Computed values

formula & functional & result \\
\hline
Pb(111) on MgF2(101) (rutile structure) & r2SCAN+rVV10 & equilibrium interface separation deq 2.92 Å \\
stannite Cu2CdGeTe4(103)/orthorhombic potassium triselenide (110) heterojunction & r2SCAN+rVV10 with HSE06 band edges & VBO (Cu2CdGeTe4 − K2Se3) 0.703 eV; CBO (Cu2CdGeTe4 − K2Se3) -0.255 eV \\
1T-PdTe2(0001)/tetragonal cadmium germanium arsenide (110) & r2SCAN+rVV10 & shortest distance across the interface 2.62 Å; interface dipole potential 0.207 eV \\
CoAl(110) on TaN-ended TaN(0001) (ε-TaN structure) & r2SCAN+rVV10 & work of separation W_sep 2.68 J/m²; effective work of adhesion min(W_sep, 2γ_metal) 2.68 J/m²; θc 89.8 °; equilibrium interface separation deq 1.81 Å \\